| Crystal | Space group | System | Functional | Result |
|---|---|---|---|---|
| Ni3GeTe2 | P63/mmc | - | r²SCAN | density of states within about 0.4 eV of the Fermi level 0.541 states/eV per atom |
| CoRuTa2 | P4/mmm | at p = 4 GPa | SCAN | density of states within about 0.4 eV of the Fermi level 0.604 states/eV per atom; largest spin moment on one atom 1.613 μB |